CsCuF₄ (#140) | the Bethe-Salpeter equation (on r²SCAN's bands) | Bethe-Salpeter binding energy Eb of the first singlet exciton 4.425 eV | E(first non-dark singlet) − E(S1) 1652 meV | energy of the lowest singlet exciton relative to the lowest triplet 873.7 meV
GaBF₄ (#60) | the Bethe-Salpeter equation (on r²SCAN's bands) | Bethe-Salpeter binding energy Eb of the first singlet exciton 1.476 eV | energy separation from S1 to the first bright excitonic state 0.000 meV | E(first non-dark singlet) − E(S1) 0.000 meV | total oscillator strength of the lowest bright exciton 6.58 per nm³ | oscillator strength of the first bright exciton along its strongest polarization direction 19.8 per nm³ | energy of the lowest singlet exciton relative to the lowest triplet 2221.3 meV
zircon-type ScVO₄ (#141) | the Bethe-Salpeter equation (on r²SCAN's bands) | Bethe-Salpeter binding energy Eb of the first singlet exciton 0.734 eV | E(first non-dark singlet) − E(S1) 325 meV | energy of the lowest singlet exciton relative to the lowest triplet 360.2 meV
K₂GeCl₆ (#164) | the Bethe-Salpeter equation (on r²SCAN's bands) | Bethe-Salpeter binding energy Eb of the first singlet exciton 1.293 eV | energy separation from S1 to the first bright excitonic state 597 meV | energy of the lowest singlet exciton relative to the lowest triplet 230.1 meV
KBaCeTaO₆ (#216) | the Bethe-Salpeter equation (on r²SCAN's bands) | Bethe-Salpeter binding energy Eb of the first singlet exciton 0.899 eV | energy separation from S1 to the first bright excitonic state 323 meV | total oscillator strength of the lowest bright exciton 1.49 per nm³ | energy of the lowest singlet exciton relative to the lowest triplet 3.3 meV
HgF₂ (#186) | the Bethe-Salpeter equation (on r²SCAN's bands) | Bethe-Salpeter binding energy Eb of the first singlet exciton 0.405 eV | energy of the lowest singlet exciton relative to the lowest triplet 70.4 meV
YOS (#164) | the Bethe-Salpeter equation (on r²SCAN's bands) | Bethe-Salpeter binding energy Eb of the first singlet exciton 0.375 eV | energy of the lowest singlet exciton relative to the lowest triplet 374.3 meV
KBO₂ (#167) | the Bethe-Salpeter equation (on r²SCAN's bands) | Bethe-Salpeter binding energy Eb of the first singlet exciton 1.178 eV | energy separation from S1 to the first bright excitonic state 572 meV | E(first non-dark singlet) − E(S1) 572 meV | total oscillator strength of the lowest bright exciton 0.60 per nm³ | oscillator strength of the first bright exciton along its strongest polarization direction 0.9 per nm³ | energy of the lowest singlet exciton relative to the lowest triplet 72.1 meV
Cs₃As₅O₉ (#157) | the Bethe-Salpeter equation (on r²SCAN's bands) | Bethe-Salpeter binding energy Eb of the first singlet exciton 1.038 eV | energy separation from S1 to the first bright excitonic state 43 meV | E(first non-dark singlet) − E(S1) 43 meV | total oscillator strength of the lowest bright exciton 2.47 per nm³ | oscillator strength of the first bright exciton along its strongest polarization direction 3.7 per nm³ | energy of the lowest singlet exciton relative to the lowest triplet 664.5 meV
BaCaCl8 (P2/m) | the Bethe-Salpeter equation (on r²SCAN's bands) | Bethe-Salpeter binding energy Eb of the first singlet exciton 2.297 eV | energy separation from S1 to the first bright excitonic state 1374 meV | total oscillator strength of the lowest bright exciton 1.47 per nm³ | energy of the lowest singlet exciton relative to the lowest triplet 838.5 meV
NaLiS (#129) | the Bethe-Salpeter equation (on r²SCAN's bands) | Bethe-Salpeter binding energy Eb of the first singlet exciton 0.365 eV | energy separation from S1 to the first bright excitonic state 0.000 meV | total oscillator strength of the lowest bright exciton 3.25 per nm³ | oscillator strength of the first bright exciton along its strongest polarization direction 4.9 per nm³ | energy of the lowest singlet exciton relative to the lowest triplet 56.4 meV
rock-salt BaS, gap: HSE06 | the Bethe-Salpeter equation (on r²SCAN's bands) | Bethe-Salpeter binding energy Eb of the first singlet exciton 0.298 eV | energy separation from S1 to the first bright excitonic state 20 meV | E(first non-dark singlet) − E(S1) 20 meV | total oscillator strength of the lowest bright exciton 1.98 per nm³ | oscillator strength of the first bright exciton along its strongest polarization direction 2.0 per nm³ | energy of the lowest singlet exciton relative to the lowest triplet 43.6 meV
Si₂SBr₂ (#12) | the Bethe-Salpeter equation (on r²SCAN's bands) | Bethe-Salpeter binding energy Eb of the first singlet exciton 0.547 eV | energy separation from S1 to the first bright excitonic state 0.000 meV | E(first non-dark singlet) − E(S1) 0.000 meV | total oscillator strength of the lowest bright exciton 0.80 per nm³ | oscillator strength of the first bright exciton along its strongest polarization direction 2.4 per nm³ | energy of the lowest singlet exciton relative to the lowest triplet 70.3 meV
BaNb2O6 (Pbcn), gap: G0W0 | the Bethe-Salpeter equation (on r²SCAN's bands) | Bethe-Salpeter binding energy Eb of the first singlet exciton 1.071 eV | energy separation from S1 to the first bright excitonic state 131 meV | E(first non-dark singlet) − E(S1) 131 meV | energy of the lowest singlet exciton relative to the lowest triplet 96.6 meV
rhombohedral BaTiO₃ (#160) | the Bethe-Salpeter equation (on r²SCAN's bands) | Bethe-Salpeter binding energy Eb of the first singlet exciton 0.361 eV | energy separation from S1 to the first bright excitonic state 35 meV | E(first non-dark singlet) − E(S1) 35 meV | total oscillator strength of the lowest bright exciton 1.50 per nm³ | oscillator strength of the first bright exciton along its strongest polarization direction 2.2 per nm³ | energy of the lowest singlet exciton relative to the lowest triplet 44.8 meV
NaCoP2S6 (P312) | the Bethe-Salpeter equation (on r²SCAN's bands) | Bethe-Salpeter binding energy Eb of the first singlet exciton 0.313 eV | E(first non-dark singlet) − E(S1) 0.000 meV | energy of the lowest singlet exciton relative to the lowest triplet 335.1 meV
K2GaSbSe4 (C2) | the Bethe-Salpeter equation (on r²SCAN's bands) | Bethe-Salpeter binding energy Eb of the first singlet exciton 0.191 eV | energy separation from S1 to the first bright excitonic state 0.000 meV | E(first non-dark singlet) − E(S1) 0.000 meV | total oscillator strength of the lowest bright exciton 0.10 per nm³ | oscillator strength of the first bright exciton along its strongest polarization direction 0.3 per nm³
Na₂Sr₂O₃ (#166) | the Bethe-Salpeter equation (on r²SCAN's bands) | Bethe-Salpeter binding energy Eb of the first singlet exciton 0.562 eV | energy separation from S1 to the first bright excitonic state 0.000 meV | total oscillator strength of the lowest bright exciton 3.17 per nm³ | oscillator strength of the first bright exciton along its strongest polarization direction 4.8 per nm³
LiBaH3 (Pm-3m) | the Bethe-Salpeter equation (on r²SCAN's bands) | Bethe-Salpeter binding energy Eb of the first singlet exciton 0.189 eV | energy separation from S1 to the first bright excitonic state 0.000 meV | total oscillator strength of the lowest bright exciton 1.18 per nm³ | oscillator strength of the first bright exciton along its strongest polarization direction 1.2 per nm³ | energy of the lowest singlet exciton relative to the lowest triplet 25.6 meV
Ba₃Au₂O₆ (#47) | the Bethe-Salpeter equation (on r²SCAN's bands) | Bethe-Salpeter binding energy Eb of the first singlet exciton 1.455 eV | energy of the lowest singlet exciton relative to the lowest triplet 347.3 meV
Li₂CN₂ (#139) | the Bethe-Salpeter equation (on r²SCAN's bands) | Bethe-Salpeter binding energy Eb of the first singlet exciton 1.058 eV | energy of the lowest singlet exciton relative to the lowest triplet 694.8 meV
BaP₂O₆ (#1) | the Bethe-Salpeter equation (on r²SCAN's bands) | Bethe-Salpeter binding energy Eb of the first singlet exciton 1.046 eV | E(first non-dark singlet) − E(S1) 0.000 meV
Ti₂O₃(OH)₂·2H₂O (#42) | the Bethe-Salpeter equation (on r²SCAN's bands) | Bethe-Salpeter binding energy Eb of the first singlet exciton 1.170 eV | energy separation from S1 to the first bright excitonic state 81 meV | E(first non-dark singlet) − E(S1) 81 meV | total oscillator strength of the lowest bright exciton 2.81 per nm³ | oscillator strength of the first bright exciton along its strongest polarization direction 8.4 per nm³ | energy of the lowest singlet exciton relative to the lowest triplet 218.9 meV
YHfO₂N (#160) | the Bethe-Salpeter equation (on r²SCAN's bands) | Bethe-Salpeter binding energy Eb of the first singlet exciton 0.494 eV | energy separation from S1 to the first bright excitonic state 433 meV | energy of the lowest singlet exciton relative to the lowest triplet 33.7 meV
KTaSeF₄ (#36) | the Bethe-Salpeter equation (on r²SCAN's bands) | Bethe-Salpeter binding energy Eb of the first singlet exciton 2.421 eV | E(first non-dark singlet) − E(S1) 284 meV | energy of the lowest singlet exciton relative to the lowest triplet 544.8 meV
BaLa₂Sn₃O₁₀ (#123) | the Bethe-Salpeter equation (on r²SCAN's bands) | Bethe-Salpeter binding energy Eb of the first singlet exciton 0.278 eV | energy separation from S1 to the first bright excitonic state 43 meV
HgCrO₄ (#141) | the Bethe-Salpeter equation (on r²SCAN's bands) | Bethe-Salpeter binding energy Eb of the first singlet exciton 0.866 eV | energy separation from S1 to the first bright excitonic state 52 meV | E(first non-dark singlet) − E(S1) 52 meV | total oscillator strength of the lowest bright exciton 1.06 per nm³ | oscillator strength of the first bright exciton along its strongest polarization direction 1.6 per nm³ | energy of the lowest singlet exciton relative to the lowest triplet 282.3 meV
columbite-type MgV₂O₆ (#60), gap: G0W0 | the Bethe-Salpeter equation (on r²SCAN's bands) | Bethe-Salpeter binding energy Eb of the first singlet exciton 0.682 eV | energy separation from S1 to the first bright excitonic state 0.000 meV | E(first non-dark singlet) − E(S1) 0.000 meV | total oscillator strength of the lowest bright exciton 0.51 per nm³ | oscillator strength of the first bright exciton along its strongest polarization direction 1.5 per nm³ | energy of the lowest singlet exciton relative to the lowest triplet 358.5 meV
ScSCl (#59) | the Bethe-Salpeter equation (on r²SCAN's bands) | Bethe-Salpeter binding energy Eb of the first singlet exciton 0.361 eV | energy separation from S1 to the first bright excitonic state 234 meV | total oscillator strength of the lowest bright exciton 1.14 per nm³ | oscillator strength of the first bright exciton along its strongest polarization direction 3.4 per nm³ | energy of the lowest singlet exciton relative to the lowest triplet 50.4 meV
GaAlCl4 (I-42m) | the Bethe-Salpeter equation (on r²SCAN's bands) | Bethe-Salpeter binding energy Eb of the first singlet exciton 0.956 eV | energy separation from S1 to the first bright excitonic state 0.000 meV | total oscillator strength of the lowest bright exciton 7.46 per nm³ | oscillator strength of the first bright exciton along its strongest polarization direction 11.2 per nm³ | energy of the lowest singlet exciton relative to the lowest triplet 1162.5 meV
SrCaNCl (R3m), gap: G0W0 | the Bethe-Salpeter equation (on r²SCAN's bands) | Bethe-Salpeter binding energy Eb of the first singlet exciton 0.552 eV | offset of the lowest optically bright exciton above S1 37 meV | E(first non-dark singlet) − E(S1) 37 meV | total oscillator strength of the lowest bright exciton 0.81 per nm³ | oscillator strength of the first bright exciton along its strongest polarization direction 1.2 per nm³ | energy of the lowest singlet exciton relative to the lowest triplet 41.8 meV
Zn2(Se2O4)(SeO3) (P1), gap: G0W0 | the Bethe-Salpeter equation (on r²SCAN's bands) | Bethe-Salpeter binding energy Eb of the first singlet exciton 0.540 eV | energy separation from S1 to the first bright excitonic state 0.000 meV | E(first non-dark singlet) − E(S1) 0.000 meV | total oscillator strength of the lowest bright exciton 1.98 per nm³ | oscillator strength of the first bright exciton along its strongest polarization direction 5.9 per nm³ | energy of the lowest singlet exciton relative to the lowest triplet 1453.7 meV